Within PBEsol ΔSCF on r²SCAN+rVV10 geometries, a surface Al atom (bonded to 4 O and F, and to N of the adsorbate; 1.7 Å below the adsorbate-free surface's top heavy atom) beside intact adsorbed aniline on amorphous Al2O3 with 7.2 F per nm² (coverage 0.90 per nm²) (remark: its lab check passed, but had no case like this; one small patch, and a learned potential made the glass; the surface is metastable, as it has a lower form; a bond of the surface opens) is found to have an Al 2p3/2 CLS relative to the substrate component of 0.29 eV.